Calculated properties

| compound | symmetry | theory | result |
|---|---|---|---|
| LaMgCuSn$_2$ | I$\bar{4}$m2 | r²SCAN | electron occupation of the 5d subshell per lanthanum atom 2.2; occupied La 5d band centre relative to E$_F$ -2.39 eV; electron occupation of the 4f subshell per lanthanum atom 0.2; occupied La 4f band centre relative to E$_F$ -1.50 eV; electron occupation of the 3d subshell per copper atom 9.8; occupied Cu 3d band centre relative to E$_F$ -3.23 eV |
| LiTl$_3$Se$_2$ | C2/m | r²SCAN+rVV10 | electron occupation of the 6s subshell per thallium atom 1.7; VBM-referenced center of mass of the occupied Tl 6s partial DOS -4.72 eV; electron occupation of the 6p subshell per thallium atom 1.1; electron occupation of the 4p subshell per selenium atom 4.7; VBM-referenced center of mass of the occupied Se 4p partial DOS -1.83 eV |
| Y$_2$AgSn | P2$_1$/m | r²SCAN | electron occupation of the 4d subshell per yttrium atom 2.0; occupied Y 4d band centre relative to E$_F$ -1.85 eV; electron occupation of the 4d subshell per silver atom 9.7; occupied Ag 4d band centre relative to E$_F$ -5.30 eV; electron occupation of the 5s subshell per tin atom 1.4; occupied Sn 5s band centre relative to E$_F$ -7.68 eV |
| LiLa$_2$AgO$_2$S$_2$ | P$\bar{4}$m2 | r²SCAN | electron occupation of the 4d subshell per silver atom 9.8; VBM-referenced center of mass of the occupied Ag 4d partial DOS -3.61 eV; electron occupation of the 5d subshell per lanthanum atom 1.2; VBM-referenced center of mass of the occupied La 5d partial DOS -3.09 eV; electron occupation of the 4f subshell per lanthanum atom 0.2; VBM-referenced center of mass of the occupied La 4f partial DOS -2.24 eV |
| Ca$_4$CuP$_3$ | P6$_3$/mmc | r²SCAN | electron occupation of the 3d subshell per copper atom 9.8; VBM-referenced center of mass of the occupied Cu 3d partial DOS -2.52 eV; electron occupation of the 3p subshell per phosphorus atom 4.9; VBM-referenced center of mass of the occupied P 3p partial DOS -2.05 eV |
| ZrCuIn | Cmcm | r²SCAN | electron occupation of the 4d subshell per zirconium atom 3.3; occupied Zr 4d band centre relative to E$_F$ -2.19 eV; electron occupation of the 3d subshell per copper atom 9.7; occupied Cu 3d band centre relative to E$_F$ -3.72 eV; electron occupation of the 5s subshell per indium atom 1.1; occupied In 5s band centre relative to E$_F$ -6.60 eV |
| KGaHfCl6 | P-31c | r²SCAN+rVV10 | electron occupation of the 3p subshell per chlorine atom 5.4; VBM-referenced center of mass of the occupied Cl 3p partial DOS -2.38 eV |
| La$_2$PdSn$_8$ | P4/mmm | r²SCAN | electron occupation of the 5s subshell per tin atom 1.5; occupied Sn 5s band centre relative to E$_F$ -7.20 eV; electron occupation of the 5p subshell per tin atom 2.4; occupied Sn 5p band centre relative to E$_F$ -3.09 eV |